Computed values

[r2SCAN] Hg4MgTbLi [P4/nmm, no. 129] (remark: 4f moments left out): net spin moment = 0.00 Bohr magnetons per atom
[r2SCAN+U] Fe5ZnO8 [P2221, no. 17]: net spin moment = 0.29 Bohr magnetons per atom [expt.: Zn0.5Fe2.5O4 (alloy, spinel, Fd-3m): saturation moment per atom 0.829 μB]
[r2SCAN+rVV10] ThBa4Sb2Se3 [R3m, no. 160]: net spin moment = 0.00 Bohr magnetons per atom
[r2SCAN+rVV10] HfLi2I6 [P312, no. 149]: net spin moment = 0.00 Bohr magnetons per atom
[r2SCAN+U] MnMgBi2O6 [R3, no. 146]: net spin moment = 0.00 Bohr magnetons per atom
[r2SCAN] MnP2 [Pnnm, no. 58]: net spin moment = 0.00 Bohr magnetons per atom
[r2SCAN] LaMnAl [P4/nmm]: net spin moment = 0.00 Bohr magnetons per atom
[r2SCAN+U+rVV10] MnCs2Br5 [P4/mmm, no. 123]: net spin moment = 0.00 Bohr magnetons per atom
[r2SCAN] Rb2RhH5 [Fmm2]: net spin moment = 0.00 Bohr magnetons per atom
[r2SCANh] LuLiK2P2 [Ibam, no. 72]: net spin moment = 0.00 Bohr magnetons per atom
[r2SCAN] MnCaS2 [R-3m, no. 166]: net spin moment = 0.00 Bohr magnetons per atom
[r2SCAN] Mg4NiSiH4 [Pmm2]: net spin moment = 0.00 Bohr magnetons per atom
[HSEsol] Rb2TlScI6 [Fm-3m]: net spin moment = 0.00 Bohr magnetons per atom
[r2SCAN] ScLuCs2O4 [P-3m1, no. 164]: net spin moment = 0.00 Bohr magnetons per atom
[r2SCAN] ThTlF5 [P21/m, no. 11]: net spin moment = 0.00 Bohr magnetons per atom
[r2SCAN] Al5Co2 [P63/mmc, no. 194]: net spin moment = 0.00 Bohr magnetons per atom